DFT results

Calculations on polar orthorhombic (Pca21) HfO2 with La on 6.25% of the cation sites and Nb on 6.25% of the cation sites (fully relaxed, one Hf28La2Nb2O64 special quasirandom structure (SQS), single-domain, x_1 along the long axis and x_3 along P, with P referenced to fluorite) with r2SCAN meta-GGA (remark: not checked against measurements) yield a piezoelectric constant d33 of -2.1 pm/V, a piezoelectric constant d31 of -5.8 pm/V, a piezoelectric constant d32 of -1.3 pm/V, a piezoelectric constant d15 of -4.3 pm/V, a piezoelectric constant d24 of 7.6 pm/V and a piezoelectric constant d33,f of a clamped film (along c) of -4.03 pm/V.
Calculations on the breaking of the Si-N bond by HF2⁻(aq) in SiN_x modeled as the cluster Si(OH)2F-NHSiH3 (associative pathway, 3 additional explicit waters, etchant concentration 1 mol/L) with ωB97M-V/SMD//B3LYP-D4 (remark: this method missed its lab check) yield an electronic energy of the reactant complex relative to the separated reactants of -56.7 kJ/mol, an electronic energy of the first transition state relative to the separated reactants (Si-F forms and H transfer) of -32.8 kJ/mol, an electronic energy of the first intermediate relative to the separated reactants (adduct) of -74.5 kJ/mol, an electronic energy of the second transition state relative to the separated reactants (2 H transfers) of -42.5 kJ/mol, an electronic energy of the second intermediate relative to the separated reactants (adduct) of -84.3 kJ/mol and an electronic energy of the third transition state relative to the separated reactants (Si-N breaks) of -77.7 kJ/mol.
With rev-vdW-DF2 on r2SCAN+rVV10 geometries, we obtain for the reaction Mg-O + H2O → Mg-OH + H-O of one molecule with one Mg-O bond in amorphous CaMgSi2O6 (at one 1.91 Å bond picked as typical, with the attacked Mg bonded to 4 O, and the leaving O to 1 Si, 1 Mg and 1 Ca at angles of 98° and 142° to the bond) (remark: barely checked against measurements; a learned potential made the glass; other bonds change too; probably about 0.2 eV too low, to judge by coupled cluster on molecules; the search is unsure in glasses with a metal; the attacked bond doesn't fully break) a transition-state energy (relative to the free gas and the empty glass) of 1.37 eV.
With LAK on r2SCAN geometries, we obtain for a Zn atom (bonded to 4 O; 3.68 Å from the defect) at an O vacancy (charge 0; the missing O was bonded to 1 In, 2 Ga and 1 Zn; nearest metals Zn at 1.7 Å, Ga at 1.8 Å, Ga at 1.9 Å, In at 2.5 Å and Zn at 3.7 Å) in low-density amorphous structure of InGaZnO4 at 5.24 grams per cubic centimetre (remark: such values missed their lab check; a learned potential made the glass) a quadrupole coupling C_Q of ⁶⁷Zn of -25.4 MHz.
With r2SCAN+rVV10//rev-vdW-DF2, we obtain for the reaction Ru(Me-amd)2(CO)2* → Ru(Me-amd)2(CO)* + CO* on Al-terminated RuAl(100) (Me-amd: N,N'-dimethylacetamidinate) (remark: this method puts whole depositions too far uphill) a reaction energy (each species adsorbed separately) of -2.27 eV.
With harmonic transition-state theory on RPBE//rev-vdW-DF2, we obtain for the dissociation of adsorbed CH3C(CH3)NH2 into adsorbed CH3C(CH2)NH2 and H on Rh(111) a log10 of the forward rate constant in s⁻¹ (200 °C) of 6.6, a log10 of the forward rate constant in s⁻¹ (300 °C) of 7.7, a log10 of the forward rate constant in s⁻¹ (400 °C) of 8.5 and a log10 of the backward rate constant in s⁻¹ (300 °C, per site at unit coverages) of 6.3.
With GGA-PBEsol, we obtain for adsorbed atomic O on the (111) surface of Ni [Fm-3m] (unreconstructed, with the A step (close-packed, with a square microfacet), on the vicinal (557) surface with terraces 12.0 Å wide, one O per 7.3 Å of step, with O at the step, bonded to 2 Ni of the step's edge and 2 Ni of the step's foot) a magnetic moment of O of 0.1 μB.
Calculations on CH2CHCHCCHCH adsorbed on Cu(111) with rev-vdW-DF2 yield a shortest bond from adsorbate C to surface Cu of 1.96 Å and a longest C-C bond length within the adsorbate of 1.44 Å.
With GGA-PBEsol, we obtain for polar orthorhombic (Pca21) Hf0.5Zr0.5O2 with Ga on 12.5% of the cation sites and Ta on 12.5% of the cation sites (fully relaxed Hf12Zr12Ga4Ta4O64 supercell, one special quasi-random structure) (remark: not checked against measurements; uncertain, as one strain is very soft) a Hill bulk modulus of 169 GPa and a Hill shear modulus of 89 GPa.
With r2SCAN meta-GGA, we obtain for a complex of a missing oxygen atom and interstitial hydrogen in c-In2O3 (M_tot = 1 μ_B at q = +2, M_tot = 0 μ_B at q = +1, metastable state at q = +2) (remark: one charge is never the lowest (negative U); the pair isn't bound at some charges; one vibration describes it poorly; the carrier changes its orbital on the way; the host also self-traps holes; from an extrapolated curve; such barriers missed their lab check, and real ones can be far lower) a classical capture barrier from the configuration-coordinate curves (hole capture at charge +1) of 0.78 eV and a Marcus capture barrier (hole capture at charge +1) of 0.18 eV.
With rev-vdW-DF2//r2SCAN+rVV10, we obtain for the reaction Al(NH3)* + 3 F* → Al vacancy + AlF3(NH3)(g) at a top Al atom (originally bonded to 2 O and 2 F) on amorphous-phase Al2O3, θ(F) = 7.2 nm⁻² (lateral cell area of 1.11 nm²) (remark: not checked against measurements; a state may be metastable; one patch of a glass that a learned potential made; the surface is metastable, as it has a lower form) a desorption energy of the etch product of 2.25 eV.
With r2SCAN meta-GGA, we obtain for SiGe (F-43m) with Al on 1.56% of the Ge sites (3.7×10²⁰ cm⁻³) (ordered alloy, periodic array of neutral dopants, at the undoped r2SCAN lattice) (remark: the same calculation in HSE06 missed its lab check) a change from spin-orbit coupling in the optical effective mass (undoped host with as many holes in rigid bands) of 14 %.